crystal	symmetry	theory	remark	ΔE_f [eV/atom]
zirconium tantalum niobium nitride ZrTa2NbN4	P4mm	GGA-PBEsol	-	-1.30
thallium copper hafnium selenide Tl2Cu2HfSe4	C2/m	r²SCAN	-	-0.77
Ru-Rh-Ni-Al compound RuRh2NiAl4	P4mm	r²SCAN	-	-0.96
Ti2WAl	Fm-3m	PET-OMAD-S (machine-learned potential)	-	-0.23
CdHg4S5	I-4	PET-OMAD-S (machine-learned potential)	-	-0.28
TiMo5Al2	P-4m2	vdW-DF3-opt2	doubtful: it includes the strain energy of another functional's geometry	-0.26
Mg-La-Cd compound Mg2La3Cd	Amm2	GGA-PBEsol	-	-0.11
cesium molybdenum oxide CsMoO3	P21/m	GGA-PBEsol	-	-2.06